Computed values

PET-OMat-S (machine-learned potential) predicts that ZnPdSrGe2 in No. 119 has an E_form of -0.55 eV/atom.
GFN1-xTB (tight binding) predicts that Cu in No. 225 has a bulk modulus of 72 GPa. Measurements on it find a bulk modulus of 138 GPa (fcc).
rev-vdW-DF2 gives ReTe2 in No. 205 (remark: doubtful) a density of states within about 0.4 eV of the Fermi energy of 1.024 states/eV per atom and an energy relative to the 2H phase of 35.12 meV per atom.
DFT-PBEsol predicts that PbF2 in P212121 (on the lattice of SnF2) (remark: doubtful) has a mh* (harmonic average over directions) of 2.382 m₀.
DFT-PBEsol predicts that NiHf6Sb2 in No. 189 (-0.5% biaxial strain in the (0001) plane) has a computed band-gap energy of 0.00 eV.
DFT (LDA) predicts that ordered Mg0.75Cd0.25Te in No. 215 has an average volume per atom of 33.0 A^3/atom.
DFT-r2SCAN predicts that a two-dimensional (2D) nanosheet of ordered NbS1.5Se0.5 (remark: doubtful) has a work function Φ of 6.12 eV.
PET-OMat-S (machine-learned potential) predicts that SnSi4C5 in R3m has a lowest zone-centre optic mode frequency (negative when imaginary) of 103.5 cm^-1.